Computed values

We ran r2SCAN on r2SCAN+rVV10 geometries on a surface Mo atom (bonded to 10 Mo, and to Cl of the adsorbate; level with the adsorbate-free surface's top heavy atom) beside intact adsorbed HfCl4 on uncovered (110) face of molybdenum (surface coverage 0.89 nm⁻²) and found that its ground-state QTAIM charge of Mo is 0.08 e and its net Bader charge of the core-ionized molybdenum atom, core-hole charge included is -0.35 e. We ran r²SCAN on a Mo atom (bonded to 3 O at 2.13 to 2.23 Å and 6 Mo at 2.57 to 3.39 Å; in the electrode's outer plane) in a stack of amorphous Al2O3 between Mo(110) electrodes with 6.2 more O per nm² (remark: one small model of the interface; the stack has a lower, rebuilt form) and found that its ground-state QTAIM charge of Mo is 0.75 e. When a single interstitial Mo atom in a-SiBCN:H with 8% H (charge +1 e, most stable site in each amorphous cell, cell-averaged) is calculated with r²SCAN (remark: the glass is a bond-switching model; the guest binds to a flaw of the glass in some cells), the Bader charge of Mo is 1.37 e and the net spin moment is 1.7 μ_B.